DFT results

Sb-site-doped GaSb (F-43m) with 2.7×10²⁰ O atoms per cm³ (1.56% of that sublattice), periodic array of neutral dopants, at the undoped r2SCAN+rVV10 lattice, site symmetry 3m, no spin-orbit coupling by LAK on r2SCAN geometries (remark: not checked against measurements; another form is close in energy, and other methods may prefer it) → calculated mean energy of the in-gap dopant band (VBM = 0) 0.47 eV, calculated lower edge of the in-gap impurity band relative to the VBM 0.00 eV, calculated in-gap impurity band maximum above the valence band edge 0.61 eV, fractional occupation of the impurity band in the band gap 50 %, degree of localisation on O of the impurity band in the gap 5 %, degree of localisation of the in-gap impurity band on the atoms neighbouring O 27 %
Si-site-doped SiGe (F-43m) with 3.7×10²⁰ O atoms per cm³ (1.56% of that sublattice), ordered alloy, periodic array of neutral dopants, at the undoped r2SCAN lattice, site symmetry 3m, no spin-orbit coupling by TASK on r2SCAN geometries (remark: not checked against measurements; another form is close in energy, and other methods may prefer it) → calculated mean energy of the in-gap dopant band (VBM = 0) 0.81 eV, calculated lower edge of the in-gap impurity band relative to the VBM 0.53 eV, calculated in-gap impurity band maximum above the valence band edge 0.96 eV, fractional occupation of the impurity band in the band gap 0.0 %, degree of localisation on O of the impurity band in the gap 6 %, degree of localisation of the in-gap impurity band on the atoms neighbouring O 45 %
tellurium-doped 4H-SiC (P6_3mc) with [Te_C] = 7.6×10²⁰ cm⁻³ (1.56% of that sublattice), periodic array of neutral dopants, site beside 4 Si (hexagonal), at the undoped r2SCAN lattice, site symmetry m, no spin-orbit coupling by r2SCAN meta-GGA (remark: not checked against measurements; another form is close in energy, and other methods may prefer it) → calculated mean energy of the in-gap dopant band (VBM = 0) 1.90 eV, calculated lower edge of the in-gap impurity band relative to the VBM 1.55 eV, calculated in-gap impurity band maximum above the valence band edge 2.05 eV, fractional occupation of the impurity band in the band gap 100 %, degree of localisation on Te of the impurity band in the gap 5 %, degree of localisation of the in-gap impurity band on the atoms neighbouring Te 24 %
Te-doped SnO2 (P42/mnm, 4.17% of Sn sites substituted, 1.1×10²¹ cm⁻³), periodic array of neutral dopants, at the undoped r2SCAN lattice, no spin-orbit coupling by LAK on r2SCAN geometries (remark: not checked against measurements) → calculated mean energy of the in-gap dopant band (VBM = 0) 1.57 eV, calculated lower edge of the in-gap impurity band relative to the VBM 1.22 eV, calculated in-gap impurity band maximum above the valence band edge 1.66 eV, fractional occupation of the impurity band in the band gap 100 %, degree of localisation on Te of the impurity band in the gap 27 %, degree of localisation of the in-gap impurity band on the atoms neighbouring Te 50 %
InGaZnO4 (R3m) with P on 11.1% of the In sites (1.4×10²¹ cm⁻³), crystal with Ga and Zn in separate layers, periodic array of neutral dopants, at the undoped r2SCAN lattice, site symmetry m, no spin-orbit coupling by LAK on r2SCAN geometries (remark: not checked against measurements; another form is close in energy, and other methods may prefer it) → calculated mean energy of the in-gap dopant band (VBM = 0) 1.11 eV, calculated lower edge of the in-gap impurity band relative to the VBM 0.87 eV, calculated in-gap impurity band maximum above the valence band edge 1.17 eV, fractional occupation of the impurity band in the band gap 100 %, degree of localisation on P of the impurity band in the gap 32 %, degree of localisation of the in-gap impurity band on the atoms neighbouring P 52 %
SiGe (F-43m) with S on 1.56% of the Si sites (3.7×10²⁰ cm⁻³), ordered alloy, periodic array of neutral dopants, at the undoped r2SCAN lattice, site symmetry -43m, no spin-orbit coupling by HSE06 on r2SCAN geometries (remark: not checked against measurements; another form is close in energy, and other methods may prefer it; its carriers are neither clearly free nor bound) → calculated mean energy of the in-gap dopant band (VBM = 0) 0.80 eV, calculated lower edge of the in-gap impurity band relative to the VBM 0.41 eV, calculated in-gap impurity band maximum above the valence band edge 0.94 eV, fractional occupation of the impurity band in the band gap 98 %, degree of localisation on S of the impurity band in the gap 12 %, degree of localisation of the in-gap impurity band on the atoms neighbouring S 39 %
O-doped SiGe (F-43m, 6.25% of Si sites substituted, 1.5×10²¹ cm⁻³), ordered alloy, periodic array of neutral dopants, at the undoped r2SCAN lattice, site symmetry mm2, no spin-orbit coupling by LAK on r2SCAN geometries (remark: not checked against measurements; the host is distorted throughout the cell; another form is close in energy, and other methods may prefer it) → calculated mean energy of the in-gap dopant band (VBM = 0) 0.82 eV, calculated lower edge of the in-gap impurity band relative to the VBM 0.58 eV, calculated in-gap impurity band maximum above the valence band edge 1.14 eV, fractional occupation of the impurity band in the band gap 0.0 %, degree of localisation on O of the impurity band in the gap 6 %, degree of localisation of the in-gap impurity band on the atoms neighbouring O 50 %
B-substituted InGaZnO4 (R3m, 11.1% of the Ga sublattice, 1.4×10²¹ cm⁻³), crystal with Ga and Zn in separate layers, periodic array of neutral dopants, at the undoped r2SCAN lattice, site symmetry m, no spin-orbit coupling by TASK on r2SCAN geometries (remark: not checked against measurements; another form is close in energy, and other methods may prefer it; the valence band edge is ill-defined) → calculated mean energy of the in-gap dopant band (VBM = 0) 0.26 eV, calculated lower edge of the in-gap impurity band relative to the VBM 0.16 eV, calculated in-gap impurity band maximum above the valence band edge 0.35 eV, fractional occupation of the impurity band in the band gap 100 %, degree of localisation on B of the impurity band in the gap 0.0 %, degree of localisation of the in-gap impurity band on the atoms neighbouring B 29 %